Simulation summary

| crystal | case | functional | result |
|---|---|---|---|
| EtSH adsorbed on hydroxylated monoclinic HfO2(-111), with 2.3 terminal OH, 2.3 bridging OH and 2.3 H2O per nm² | molecular adsorbate, areal density 0.76 nm⁻² | r2SCAN+rVV10 | adsorbate charge state from Bader charge analysis (net charge, electron gain negative) 0.06 e; adsorption-induced change in vacuum level, ΔE_vac -0.36 eV |
| NHN adsorbate on Rh(211) | - | rev-vdW-DF2 | sum of net atomic Bader charges over the adsorbate -0.71 e; ΔΦ (after minus before adsorption) at one adsorbate per 1.07 nm² -0.35 eV; highest harmonic vibrational frequency of the adsorbate 3301 cm^-1 |